Simulation summary

HfNbMn2 (110) surface (space group P4/mmm), 4.3 Å thick film by LDA → mean density of states in a window of roughly ±0.2 eV centred on EF 1.446 states/eV per atom, spin polarisation of the electronic states near the Fermi level -44.96 %, maximum local spin moment 1.393 μB
Cs2SeCl6 (space group Fm-3m), neutral Se self-interstitial, 36-atom simulation cell by r2SCAN (remark: doubtful) → total magnetization of the cell 0.250 μB, maximum local spin moment 0.047 μB
YRh2As2 (100) surface (space group P4/nmm), 8.3 Å thick film by LDA → mean density of states in a window of roughly ±0.2 eV centred on EF 0.598 states/eV per atom
Cu2Al (space group I41/amd), (001) surface, 11.1 Å film by HSE06 → mean density of states in a window of roughly ±0.2 eV centred on EF 0.215 states/eV per atom